Within PBEsol, Li3LaAgAu3 in Cm is found to have a density of states within about 0.4 eV of the Fermi level of 0.392 states/eV per atom and an energy of mixing from Li3LaAg4 and Li3LaAu4 in the R-3m structure of -25.01 meV/atom.